Calculated properties

| formula | case | functional | remark | O 1s binding energy (referenced to the vacuum level of the adsorbate-free surface, calibrated to one measured line) [eV] | binding energy offset of the oxygen 1s photoemission peak from the substrate's own peak [eV] | ΔBE_initial(O 1s) vs. substrate peak [eV] | relaxation contribution to the O 1s chemical shift with respect to the substrate peak [eV] |
|---|---|---|---|---|---|---|---|
| hydroxylated monoclinic ZrO2(-111), with 4.5 bridging OH per nm² | surface O atom (bonded to 3 Zr, and to Si of the adsorbate; 0.6 Å below the adsorbate-free surface's top heavy atom) beside intact adsorbed Si(nPr)Cl3, coverage 0.75 per nm² | r2SCAN ΔSCF on r2SCAN+rVV10 geometries | its lab check passed, but had no case like this; partly dissociated, with a bond stretched by over 18%; at best metastable, as a reacted form is lower; a bond of the surface opens | 535.46 | 0.80 | 0.51 | 0.29 |